Compound & Symmetry & Functional & Refractive index n$_a$ at 589 nm & n (E ∥ b, λ = 589 nm) & RI at 589 nm (along c) \\
\hline
PbSmCuSe3 & Cmcm & r²SCAN+rVV10 shifted to the HSE06 gap & 3.76 & 3.42 & 3.41 \\